First-principles data

r2SCAN meta-GGA gives interstitial C at the asymmetric 40.5° grain boundary (5 -14 3)/(-5 -13 6) (Σ23) in bcc Mo (site ranked 43 of 82 from the most stable by a learned potential, 0.66 solute atoms per nm²) a shortest C-Mo distance of 2.02 Å, a Bader charge of the C solute of -1.44 e and a Voronoi volume of the C solute of 10.6 Å³.
RPBE//rev-vdW-DF2 predicts that the reaction Ti(N(CH3)2)2Cl2* + Al* → Ti(N(CH3)2)2Cl* + AlCl* on Al-terminated γ-TiAl(110) has an activation barrier from the separately adsorbed reactants of 0.43 eV.
optB88-vdW predicts that SiH4 adsorbed on bare TiSi2(001), Strukturbericht type C54 (0.64 intact molecules per nm²) (remark: the slab relaxes otherwise than in r2SCAN+rVV10; the thin slab distorts; the surface is metastable, as it has a lower form) has a shortest bond from adsorbate Si to surface Ti of 2.65 Å.
RPBE//rev-vdW-DF2 gives the surface step Al(CH3)* + H* → Al* + CH4* on the Al/Sc-terminated Al3Sc(111) surface (remark: this method puts whole depositions too far uphill) a reaction energy (each species adsorbed separately) of 0.21 eV.
r²SCAN ΔSCF on r²SCAN+rVV10 geometries gives a C atom (in C8H25N4Sn; bonded to 3 H and N; one of 8 alike) of reacted Sn(NMe2)4 (turned into C8H25N4Sn (with H from the slab, on O)) on OH-terminated amorphous SiO2 (4.1 OH nm⁻²) (at a coverage of 0.69/nm²) (remark: its lab check passed, but had no case like this; one small patch, and a learned potential made the glass; the surface is metastable, as it has a lower form; other products may be lower) a core-level C 1s binding energy (from the vacuum level of the adsorbate-free surface, calibrated to one measured line) of 291.23 eV.
r²SCAN ΔSCF on r²SCAN+rVV10 geometries predicts that an F atom (in C4HF5; bonded to C; F-C 1.32 Å; one of 2 alike) of reacted hexafluorobutadiene (split into C4HF5 (with H from the slab, on N) and F (with no bond to the surface)) on AlN(0001) slab with a mixed top termination of 75% Al–NH2 and 25% Al–NH3 (at a coverage of 1.00/nm²) (remark: not checked against measurements; the slab has an unscreened polarization field; other products may be lower) has a core-level F 1s binding-energy shift (relative to F bonded to C in gaseous C4F6, 1.31 Å from its heavy neighbour) of -2.84 eV, an initial-state part of the F 1s shift (relative to F bonded to C in gaseous C4F6, 1.31 Å from its heavy neighbour) of -1.91 eV and a final-state (screening) part of the F 1s shift (relative to F bonded to C in gaseous C4F6, 1.31 Å from its heavy neighbour) of -0.93 eV.
PBE0-D3(BJ) gives the gas-phase reaction AlEt2Cl + H2O → AlEtCl(OH) + C2H6 (remark: not checked against measurements) a reaction enthalpy at 298 K of -138.8 kJ/mol and a reaction entropy at 298 K and 1 bar of 0 J/(mol K).
LDA on r²SCAN+rVV10 geometries gives O substituting for N at the 180° domain wall on (21-30) in wurtzite AlN (IDB* kinked at intervals of 2½ cells, wall step carried by those kinks, -2% equibiaxial strain normal to P, charge +1, areal defect density on the wall of 1 per 81 Å²) (remark: not checked against measurements; uncorrected for its images' field, which can attract the wall) a binding energy to the wall (positive if they attract) of 0.158 eV and a size of its energy difference between the two domains of 0.000 eV.
HSE06 hybrid DFT predicts that a Si dangling bond (backed by three O) with added NH2 near the interface of SiO2 on Si(001) (depth in a-SiO2 = 3.1 Å, relative to interface 1) (remark: one site in one model; shallow levels aren't counted; a lower structure may be missing) has a stable charge across the gap of Si of 0.00 e.
r²SCAN+rVV10 predicts that the etch step Br2(g) → Br (near the surface, with no covalent bond to it) + Br (on its neighbour Si), with none of the surface's bonds parted, where Br isn't free, but shares its unpaired electron with Br, 2.9 Å away (the first reaction of Br2 near the Si-Si back bond of (*Si)2(*SiBr)SiBr) on Si(100)-(2×1) surface with every surface dimer terminated by one Br per atom (1.18 nm² supercell) (remark: a structure isn't fully relaxed; the saddle may be that of another motion) has a Br-Br distance at the transition state (a bond that the reaction breaks) of 3.44 Å and a lower bound on the transition state's imaginary frequency of 47 cm-1.
PBEsol ΔSCF on r²SCAN+rVV10 geometries gives a C atom (bonded to 3 H and N; one of 8 alike) of intact adsorbed Hf(NMe2)4 on Ir(111) with a quarter monolayer of O adsorbed at fcc hollows in a (2×2) pattern (at a coverage of 0.98/nm²) (remark: not checked against measurements) a core-level C 1s binding-energy shift (relative to C bonded to 3 H and N in gaseous Hf(NMe2)4, after adding the adsorbate-free surface's work function) of -0.81 eV.
CCSD(T)//ωB97X-D3(BJ) gives dissociative electron capture by gaseous HfCl3I to give HfCl2I + Cl⁻ (remark: not checked against measurements) a thermochemical threshold energy at 0 K of 1.67 eV.
r²SCAN+rVV10 predicts that polar orthorhombic (Pca21) ZrO2 with Si on 3.12% of the cation sites (stress-free, one quasi-random Zr31SiO64 cell) (remark: not checked against measurements) has a Hill bulk modulus of 194 GPa and a Hill shear modulus of 98 GPa.
r²SCAN+rVV10 predicts that BF3 on a TiN(111) slab whose next N layer is fully exchanged for O (1.08 intact molecules per nm²) (remark: an idealized termination) has a net Bader charge on the adsorbate of -0.03 e and a work function change on adsorption of 0.18 eV.
LAK on r²SCAN geometries predicts that an In atom (bonded to 5 O at 2.04 to 2.21 Å) in low-density amorphous InGaZnO4 (5.53 g/cm³) (pristine structure from quench run 8) (remark: such values missed their lab check, which had only other elements; a learned potential made the glass; the sign means little, as η is near 1) has a quadrupole coupling C_Q of ¹¹⁵In of -225 MHz.
rev-vdW-DF2 gives the reaction RhCl3* → RhCl2* + Cl* on Al/Rh-terminated RhAl(110) (remark: it probably has a faster way to split) a Rh-Cl distance in the transition state (breaking bond) of 3.06 Å, a magnitude of the transition state's imaginary frequency (rigid slab) of 75 cm-1, a net Bader charge on the adsorbate in the transition state of -1.90 e and a zero-point correction to the forward barrier of -0.01 eV.
ωB97M-V//ωB97X-D3(BJ) gives the gas-phase dissociative electron attachment e⁻ + BMe2(StBu) → BMe2⁻ + StBu (remark: not checked against measurements) a thermochemical threshold energy at 0 K of 4.49 eV.
PBE0-D3(BJ)//ωB97X-D3(BJ) gives the gas-phase dissociative electron attachment e⁻ + Ru(CO)4(NH3) → Ru(CO)4⁻ + NH3 (remark: not checked against measurements) a thermochemical threshold energy at 0 K of -1.02 eV.
HISS predicts that an O vacancy near the interface of amorphous Al2O3 on amorphous In3GaZn2O8 (3.2 Å into the amorphous Al2O3 from interface 2, at a site bonded to 3 Al) (remark: one site in one model; a nearby site is lower; a lower state of another sort isn't counted; not converged with the cell's size; a lower structure may be missing; the same calculation in HSE06 missed its lab check) has an effective correlation energy U (charge +1) of -1.40 eV.
r²SCAN on HSE06 geometries gives interstitial C in zinc-blende SiGe (F-43m) (an ordered alloy, charge -1, spin 1/2, about Cs symmetry, nucleus: Ge with 1 C at 1.88 Å and 2 Si at 2.32 Å, with the most spin) a net spin on the atom (in its Voronoi cell) of 0.415 electrons.
r2SCAN meta-GGA gives an O atom (bonded to 4 Zn at 1.86 to 2.08 Å) in amorphous indium zinc oxide with an atomic In:Zn ratio of 1:3 (pristine structure from quench run 1) (remark: such values missed their lab check; a learned potential made the glass) a quadrupole coupling C_Q of ¹⁷O of 2.71 MHz and a field-gradient asymmetry η of 0.84.
RPBE//r²SCAN+rVV10 predicts that the reaction Rh(HCOO)* + HCOOH(g) → Rh(HCOO)2* + 0.5 H2(g) at the added Rh atom (originally bonded to 3 Rh) on Rh(111) slab with an adatom (1.55 nm² supercell) (remark: not checked against measurements; its electronic state is in doubt; r2SCAN+rVV10's magnetism here may be an artefact) has a reaction energy of the ligand's uptake of -0.14 eV.
ωB97M-V//ωB97X-D3(BJ) gives the gas-phase reaction SiHCl3 + CH3CH(CH3)OH → SiHCl2OCH(CH3)2 + HCl a Eckart tunneling factor at the highest transition state (100 °C) of 1, a Eckart tunneling factor at the highest transition state (200 °C) of 1, a Eckart tunneling factor at the highest transition state (300 °C) of 1 and a Eckart tunneling factor at the highest transition state (400 °C) of 1.
r2SCAN meta-GGA gives nickel monosilicide (NiSi) (No. 62) (MnP-type, b < a < c, equibiaxial tensile strain in the (001) plane, relaxed along the plane normal) a shortest Ni-Si distance (among the unstrained crystal's neighbours, at the highest stress) of 2.32 Å and a longest Ni-Si distance (among the unstrained crystal's neighbours, at the highest stress) of 2.64 Å.
r2SCAN meta-GGA gives an O atom (bonded to 3 Ga at 1.85 to 1.98 Å) (the lower in coupling of 2 such) in Ga2O3 with an amorphous structure (pristine structure from quench run 4) (remark: such values missed their lab check; a learned potential made the glass) a quadrupole coupling C_Q of ¹⁷O of 5.29 MHz and a field-gradient asymmetry η of 0.10.
harmonic transition-state theory on rev-vdW-DF2 predicts that CH3C(CH2)CH2* → TMM* + H* on the Ru(10-11) surface (tmm: trimethylenemethane) (remark: this method missed its lab check on barriers) has a log10 of the forward rate constant in s⁻¹ (200 °C) of 8.9, a log10 of the forward rate constant in s⁻¹ (300 °C) of 9.6, a log10 of the forward rate constant in s⁻¹ (400 °C) of 10.1 and a log10 of the backward rate constant in s⁻¹ (300 °C, per site at unit coverages) of 5.9.
B2GP-PLYP-D3(BJ)//ωB97X-D3(BJ) gives the gas-phase dissociative ionization e⁻ + AlMe(Me-amd) → Al(Me-amd) + CH3⁺ + 2 e⁻ (Me-amd: N,N'-dimethylacetamidinato) (remark: not checked against measurements) a thermochemical threshold energy at 0 K of 11.79 eV.
r2SCAN meta-GGA predicts that cleavage along the (110) plane of gallium antimonide (GaSb) (No. 216) (gallium and antimony in the top layer of each fracture surface, split between planes spaced 2.17 Å apart) has a traction (at a rigid opening of 0.15 Å) of 5.90 GPa, a traction (at a rigid opening of 0.3 Å) of 9.34 GPa, a traction (at a rigid opening of 0.45 Å) of 11.5 GPa, a traction (at a rigid opening of 0.6 Å) of 12.4 GPa, a traction (at a rigid opening of 0.68 Å) of 12.4 GPa and a traction (at a rigid opening of 0.8 Å) of 12.3 GPa.
ωB97M-V//r²SCAN+rVV10 gives adsorbed CHF3 on a bare β-Si3N4 (0001) surface (0.67 intact molecules per nm²) (remark: not checked against measurements; the surface is metastable, as it has a lower form; at best metastable, as a reacted form is lower in r2SCAN+rVV10) an adsorption energy (negative if bound) of -0.94 eV.
scalar-relativistic MP2 gives an isolated pair of neutral Mg and Ba atoms (lowest electronic state found, relative to the separate atoms) (remark: not checked against measurements) an interaction energy (2 Å apart) of 6.578 eV, an interaction energy (2.2 Å apart) of 4.312 eV, an interaction energy (2.4 Å apart) of 3.044 eV, an interaction energy (2.6 Å apart) of 2.099 eV, an interaction energy (2.8 Å apart) of 1.470 eV and an interaction energy (3 Å apart) of 0.907 eV.
ωB97M-V//ωB97X-D3(BJ) gives the fragmentation of gaseous HNO⁺ to NO⁺ and a neutral H atom (remark: not checked against measurements) a dissociation energy at 0 K of 1.22 eV.
r2SCAN meta-GGA predicts that Hf_Cu at the (111) CTB in copper (Cu) (No. 225) (remark: not checked against measurements) has a segregation energy (on the site nearest the fault plane, negative if bound) of 0.005 eV and a segregation energy (on the lowest site near the fault, negative if bound) of -0.024 eV.